Computed values

Within hybrid DFT (HSE06), Si_Sn in free-standing monolayer SnO (remark: the same atoms are lower as another defect; not checked against measurements) is found to have a formation energy when neutral (from diamond-structure Si and α-Sn) of -0.96 eV.
P_W in free-standing monolayer 2H-WSe2 was studied in hybrid DFT (HSE06) (remark: not checked against measurements), where its formation energy when neutral (from black P and bcc W) equals 4.65 eV.
freestanding monolayer h-BN with Ag substituted at the N site was studied in hybrid DFT (HSE06) (remark: not checked against measurements), where its formation energy when neutral (from fcc Ag and N2 gas) equals 8.63 eV.
As_Se in free-standing monolayer GaSe was studied in r²SCAN+rVV10 (remark: not checked against measurements), where its formation energy when neutral (from solid As and solid Se) equals 1.80 eV.
Within rev-vdW-DF2, a W-site Nb next to a S-site Cl in an unsupported 2H-WS2 monolayer (remark: not checked against measurements) is found to have a formation energy when neutral (from bcc Nb, Cl2 gas, bcc W and α-S) of -0.92 eV.
In_S in free-standing monolayer 1T-HfS2 was studied in hybrid DFT (HSE06) (remark: depends on the cell's size; not checked against measurements), where its formation energy when neutral (from solid In and α-S) equals 4.23 eV.
H_ad–Zr_Mo complex, free-standing 2H-phase MoTe2 single layer was studied in hybrid DFT (HSE06) (remark: the same atoms are lower as another defect; not checked against measurements), where its formation energy when neutral (from hcp Zr, H2 gas and bcc Mo) equals -0.60 eV.
the F_S defect in freestanding single-layer 2H-MoS2 at +4% biaxial strain was studied in rev-vdW-DF2 (remark: not checked against measurements), where its formation energy when neutral (from F2 gas and α-S) equals -0.33 eV.
Sb_Se in free-standing monolayer 1T-ZrSe2 was studied in rev-vdW-DF2 (remark: a lower bound, as the guest's own compounds aren't counted; not checked against measurements), where its formation energy when neutral (Zr-rich, with Sb from solid Sb) equals 0.61 eV and its formation energy when neutral (Se-rich, with Sb from solid Sb) equals 2.56 eV.
Si on Ge's site in free-standing monolayer GeSe (puckered) was studied in r²SCAN+rVV10 (remark: a lower bound, as the guest's own compounds aren't counted; not checked against measurements), where its formation energy when neutral (Ge-rich, with Si from diamond-structure Si) equals 0.49 eV and its formation energy when neutral (Se-rich, with Si from diamond-structure Si) equals 0.32 eV.